First-principles data

formula  symmetry  case  functional  remark  electron effective mass [m₀]
K2O7PbSi2Sr  P3  -  r²SCAN  -  3.52
ordered SrZr0.5Ti0.5O3  C2/m  -  SOGGA11  -  0.73
ordered Mg0.5Cd0.5O  P4/nmm  -  r²SCAN  -  0.27
Ba2Se3SiTe  P2_1/m  -  r²SCAN  -  0.61
TeO3  Ama2  -  rev-vdW-DF2  -  0.45
Sr2AuSbO6  C2/m  on the lattice of Sr2AuBiO6  GGA-PBEsol  doubtful  3.59
Al4As5B  I-4m2  -  GGA-PBEsol  -  0.36
C12H14N4O6Zn  P-1  at 2 GPa  LDA  -  1.63
C5N4  R3c  -  rev-vdW-DF2  doubtful  2.35
OSr2Te  P4/nmm  -  r²SCAN  -  0.36
rhombohedral potassium niobate  R3m  -1.5% biaxial strain in the (11-20) plane  r²SCAN  -  0.51
Pt3S8Sn  C2/m  -  rev-vdW-DF2  -  0.38
NpI3  P63/m  -  PBEsol+U  not the ground state  0.72
zircon-type ytterbium arsenate  -  +3% uniaxial strain along [001]  GGA-PBEsol  -  0.41
Pb8SSe7  P-6m2  -  GGA-PBEsol  -  0.22
Cs3KAg2P2  Pm  -  LDA  doubtful  0.31
RbHg2ScTe4  I222  +0.75% shear strain between [010] and [100]  sX-LDA  -  0.45
ordered MgSnP0.5As1.5  Cc  -  AK13  -  0.14
KCaClBr2  Cmcm  -  TASK  -  0.93
Cl3Cs2I3Ti  Fmm2  -  LDA  doubtful  1.85
BaAgPO4  I-4  -  mBJ  -  0.69
C2H2N6O4  P2_1/c  at 4 GPa  r²SCAN+rVV10  doubtful  5.06
C2H6Zn  P21/c  at 3 GPa  rMGGAC  -  0.91
AsCd2N3  Cmc2_1  -  GGA-PBEsol  -  0.10
CaMgO10Ti4  Amm2  -0.5% uniaxial strain along [001]  r²SCAN+D3(BJ)  doubtful  1.33
BiSeI (bismuth selenoiodide)  P2_1/m  -1% biaxial strain in the (100) plane  LAK  -  0.27
BN (boron nitride)  P-6m2  +1% uniaxial strain along [1-100]  r²SCAN+rVV10  doubtful  0.75
LaScAl2O6  Imm2  +1.6% biaxial strain in the (001) plane, other dimensions held  r²SCAN  -  1.66
LiNa2PSe4  I-4  -  mBJ  -  0.79
MgCd2Hg2S5  R3m  at 2 GPa  GGA-PBEsol  -  0.07
C10H8N2S2  P2_1/c  at 6 GPa  rVV10  doubtful  0.93
BaSe (barium selenide)  P6_3/mmc  -  WC  -  0.54